{"formula": "Ga4PAsSb2", "sg": "Pmm2", "xc": "AM05", "volume [A^3/atom]": 25.4}